DFT results

optB88-vdW//rev-vdW-DF2 gives the reaction 3 Rh(CH2CHCH2)3(g) + 4/3 Si3H8(g) → Rh3Si4(s) + 9 CH3CHCH2(g) + 5/6 H2(g) (remark: this method missed its lab check, putting depositions too far uphill) a ΔE_rxn (electronic) of -11.17 eV, a reaction Gibbs energy at 200 °C with all gaseous species at partial pressures of 1 bar of -15.01 eV, a reaction Gibbs energy at 300 °C with all gaseous species at partial pressures of 1 bar of -15.89 eV and a reaction Gibbs energy at 400 °C with all gaseous species at partial pressures of 1 bar of -16.75 eV.
r2SCAN+rVV10 predicts that EtSH adsorbed on amorphous Si2N2O with 1.7 NH2, 3.4 OH and 3.4 NH per nm² (coverage 0.85 per nm², intact) (remark: not checked against measurements; one small patch, and a learned potential made the glass; the surface is metastable, as it has a lower form) has an adsorbate binding energy E_b (more negative = stronger binding) of -0.55 eV.
r2SCAN+rVV10 predicts that the reaction SiH2Cl* → SiHCl* + H* (decomposition of an adsorbed fragment; the group's H moves to a surface Si atom that is bonded to its site, and its Si atom bonds to a surface Si atom that is bonded to its site) at neighbouring atoms of two dimers in one row (Si-SiH2Cl and Si-Cl) on otherwise clean Si(001)-2×1 (2.36 nm² cell) (remark: this method missed its lab check on barriers; a bare dimer is flat rather than buckled in some state) has an E_act of 0.67 eV and a reverse reaction barrier of 0.83 eV.
PBE0-D3(BJ)//ωB97X-D3(BJ) gives the MoF5 + Cl⁺ + 2e⁻ channel in the electron ionization of gas-phase MoF5Cl (remark: not checked against measurements) a thermochemical threshold at 0 K of 15.00 eV.
scalar-relativistic MP2 predicts that the magnesium–silicon neutral-atom pair in isolation (lowest electronic state found, relative to the separate atoms) (remark: not checked against measurements) has an interaction energy ΔE_int at 0.35 Å of 1110.7 eV, an interaction energy ΔE_int at 0.4 Å of 811.3 eV, an interaction energy ΔE_int at 0.45 Å of 619.6 eV, an interaction energy ΔE_int at 0.5 Å of 491.7 eV, an interaction energy ΔE_int at 0.6 Å of 288.3 eV and an interaction energy ΔE_int at 0.7 Å of 168.8 eV.
r2SCAN on r2SCAN+rVV10 geometries predicts that an F atom (bonded to B, and to Al of the surface) of intact adsorbed BF3 on clean α-Al2O3(0001) surface (coverage 0.73 per nm²) (remark: partly dissociated, with a bond stretched by over 18%) has a ground-state partial charge on F from Bader analysis of -0.85 e, an atoms-in-molecules (AIM) charge on F with the core vacancy present and its charge counted of -0.03 e and an increase in the adsorbate's Bader electron population with the core hole (an overestimate of the charge transfer) of 0.14.
LAK on r2SCAN geometries gives an O atom (bonded to 1 In and 2 Ga; 3.28 Å from the defect) at interstitial H (charge +1; as a hydroxyl; nearest metals Ga at 2.4 Å, Ga at 2.6 Å, In at 2.7 Å, In at 2.8 Å and Ga at 2.9 Å) in a-InGaZnO4 cooled at a rate of 270 × 10¹² K/s (remark: such values missed their lab check; a learned potential made the glass) a ¹⁷O quadrupolar coupling constant C_Q of 5.24 MHz.
PBE0-D3(BJ) predicts that the gas-phase reaction AlMe2(OiPr) → AlMe2 + OiPr (remark: not checked against measurements) has a bond strength as the dissociation enthalpy at T = 298 K of 465.8 kJ mol⁻¹ and an entropy change of the reaction at 298 K and 1 bar of 172 J/(mol K).